DFT results

compound, system, functional, remark, log10[k(250 °C)/s⁻¹] for the adsorbed precursor state reacting
amorphous Si3N4 with 4.3 NH2 and 4.3 NH per nm², "reaction N-H* + MoOF4 → N-MoF4(OH)*, 1.16 nm² cell, gas at 10 Pa", transition-state theory on HSE06-D3(BJ)//r2SCAN+rVV10, r2SCAN+rVV10 missed its lab check on sticking probabilities; a higher saddle may lie on the way; an electron probably moves on adsorption; its edge-sharing tetrahedra may be unusually reactive; one patch of a glass that a learned potential made; the saddle may be that of another motion; the slab has a lower form; with estimated vibrations, -0.9